## Al1 I4 In1 (space group P2_1/m, #11)
r2SCAN+SOC results
valence spin splitting: 0.00 meV
valence spin splitting coefficient α: 0.00 eV Å
conduction spin splitting: 0.00 meV
conduction spin splitting coefficient α: 0.00 eV Å